compound & space group & method & result \\
\hline
monoclinic Y4AsTeSe2 & P2/m, no. 10 & r²SCAN+rVV10 & mean Bader charge (Y) 1.70 e; mean Bader charge (As) -2.03 e; mean Bader charge (Te) -1.49 e; mean Bader charge (Se) -1.65 e \\
monoclinic La6Ge2SeS3 & C2/m, no. 12 & r²SCAN+rVV10 & mean Bader charge (La) 1.60 e; mean Bader charge (Ge) -1.86 e; mean Bader charge (Se) -1.43 e; mean Bader charge (S) -1.48 e \\
Ba5Au2Zn & I4/mcm & DFT (r2SCAN) & mean Bader charge (Ba) 0.95 e; mean Bader charge (Au) -1.51 e; mean Bader charge (Zn) -1.71 e \\
monoclinic YCl3·6H2O & P2/c, no. 13 & r²SCAN+rVV10 & mean Bader charge (Y) 2.34 e; mean Bader charge (O) -1.25 e; mean Bader charge (H) 0.62 e; mean Bader charge (Cl) -0.75 e \\
rhombohedral GaNi2Ba & R-3m, no. 166 & DFT (r2SCAN) & mean Bader charge (Ba) 1.15 e; mean Bader charge (Ni) -0.51 e; mean Bader charge (Ga) -0.13 e \\
C12H19Cl3N2O & P1 & r²SCAN+rVV10 & mean Bader charge (C) 0.14 e; mean Bader charge (H) 0.16 e; mean Bader charge (O) -1.17 e; mean Bader charge (N) -1.18 e; mean Bader charge (Cl) -0.42 e \\
orthorhombic Mo3Zr2Si4 & Pnma, no. 62 & DFT (r2SCAN) & mean Bader charge (Zr) 1.48 e; mean Bader charge (Mo) 0.16 e; mean Bader charge (Si) -0.86 e \\
monoclinic Sn2BaF6 & C2/c, no. 15 & DFT (r2SCAN) & mean Bader charge (Ba) 1.76 e; mean Bader charge (Sn) 1.55 e; mean Bader charge (F) -0.81 e \\
rhombohedral CuSbSe2 & R3m, no. 160 & r²SCAN+rVV10 & mean Bader charge (Cu) 0.30 e; mean Bader charge (Sb) 0.82 e; mean Bader charge (Se) -0.56 e \\
Sc3MgS & Pm-3m & DFT (r2SCAN) & mean Bader charge (Sc) 1.13 e; mean Bader charge (Mg) -0.88 e; mean Bader charge (S) -2.52 e \\
orthorhombic BaP4Te2 & Pnma, no. 62 & r²SCAN+rVV10 & mean Bader charge (Ba) 1.43 e; mean Bader charge (P) -0.14 e; mean Bader charge (Te) -0.44 e \\
monoclinic Hf3ScP4 & P2/c, no. 13 & DFT (r2SCAN) & mean Bader charge (Sc) 1.64 e; mean Bader charge (Hf) 1.83 e; mean Bader charge (P) -1.78 e \\
Ba2MgSbO6 & R-3m & DFT (r2SCAN) & mean Bader charge (Ba) 1.61 e; mean Bader charge (Mg) 1.75 e; mean Bader charge (Sb) 2.99 e; mean Bader charge (O) -1.33 e \\
rhombohedral CuNi4Co2 & R-3m, no. 166 & DFT (r2SCAN) & mean Bader charge (Co) 0.13 e; mean Bader charge (Ni) -0.07 e; mean Bader charge (Cu) 0.01 e \\
Sc2V4Ge3C3 & C2/c & DFT (r2SCAN) & mean Bader charge (Sc) 1.59 e; mean Bader charge (V) 1.28 e; mean Bader charge (Ge) -0.91 e; mean Bader charge (C) -1.85 e \\
K3Y2NpTe6 & C2/m & r²SCAN+rVV10 & mean Bader charge (K) 0.79 e; mean Bader charge (Y) 1.88 e; mean Bader charge (Np) 1.69 e; mean Bader charge (Te) -1.31 e \\
Cu2Si & P-62m & DFT (r2SCAN) & mean Bader charge (Cu) 0.03 e; mean Bader charge (Si) -0.07 e \\
monoclinic Pd3RhZr4 & Pm, no. 6 & DFT (r2SCAN) & mean Bader charge (Zr) 1.59 e; mean Bader charge (Rh) -1.74 e; mean Bader charge (Pd) -1.54 e \\
epsilon-Bi2O3 & Pccn & DFT (r2SCAN) & mean Bader charge (Bi) 1.85 e; mean Bader charge (O) -1.23 e \\
LaNiPdSb2 & P4/nmm & DFT (r2SCAN) & mean Bader charge (La) 1.58 e; mean Bader charge (Ni) -0.43 e; mean Bader charge (Pd) -0.62 e; mean Bader charge (Sb) -0.27 e \\
tetragonal FeSrF4 & I4/mcm, no. 140 & r²SCAN+U & mean Bader charge (Sr) 1.73 e; mean Bader charge (Fe) 1.57 e; mean Bader charge (F) -0.83 e \\
orthorhombic Al2Cu3Sr & Cmcm, no. 63 & DFT (r2SCAN) & mean Bader charge (Sr) 1.37 e; mean Bader charge (Cu) -1.29 e; mean Bader charge (Al) 1.25 e \\
tetragonal Al2Ir2NiMnV2 & P-4m2, no. 115 & DFT (r2SCAN) & mean Bader charge (V) 1.12 e; mean Bader charge (Mn) 0.03 e; mean Bader charge (Ni) -0.63 e; mean Bader charge (Ir) -2.78 e; mean Bader charge (Al) 1.96 e \\
monoclinic RhY3Ge3 & C2/m, no. 12 & DFT (r2SCAN) & mean Bader charge (Y) 1.60 e; mean Bader charge (Rh) -1.05 e; mean Bader charge (Ge) -1.25 e \\
orthorhombic CuMg4Sr & Pmma, no. 51 & DFT (r2SCAN) & mean Bader charge (Sr) 1.22 e; mean Bader charge (Mg) 0.66 e; mean Bader charge (Cu) -3.85 e \\
tetragonal Ga4AgSc5 & P4/mmm, no. 123 & DFT (r2SCAN) & mean Bader charge (Sc) 1.41 e; mean Bader charge (Ag) -1.42 e; mean Bader charge (Ga) -1.41 e \\
monoclinic NiLa4Ge2 & P2_1/m, no. 11 & DFT (r2SCAN) & mean Bader charge (La) 1.14 e; mean Bader charge (Ni) -1.11 e; mean Bader charge (Ge) -1.73 e \\
orthorhombic Pt2RhMg & Cmmm, no. 65 & DFT (r2SCAN) & mean Bader charge (Mg) 1.63 e; mean Bader charge (Rh) -0.04 e; mean Bader charge (Pt) -0.80 e \\
orthorhombic Sn2Ir2Sr3 & Pbcm, no. 57 & DFT (r2SCAN) & mean Bader charge (Sr) 1.33 e; mean Bader charge (Ir) -1.53 e; mean Bader charge (Sn) -0.47 e \\
tetragonal SnAg2 & I4/mmm, no. 139 & DFT (r2SCAN) & mean Bader charge (Ag) -0.13 e; mean Bader charge (Sn) 0.26 e \\
Ti4GeN2S & P-6m2 & DFT (r2SCAN) & mean Bader charge (Ti) 1.56 e; mean Bader charge (Ge) -1.09 e; mean Bader charge (N) -1.91 e; mean Bader charge (S) -1.33 e \\
Ra2LuIrO6 & Fm-3m & DFT (r2SCAN) & mean Bader charge (Ra) 1.62 e; mean Bader charge (Lu) 2.16 e; mean Bader charge (Ir) 2.00 e; mean Bader charge (O) -1.23 e \\